DFT results

With PBEsol on HSE06 geometries, we obtain for substitutional Al on the Mg site next to a Mg vacancy defect in rock-salt magnesium monoxide (charge +1, spin 1, about C2v symmetry, nucleus: Mg with 6 O at 2.01 to 2.23 Å, 2.23 Å from the atom with the most spin, mean of 2 alike) a ²⁵Mg quadrupolar coupling constant CQ of 2.86 MHz and a Voronoi spin population of the atom of 0.006 electrons.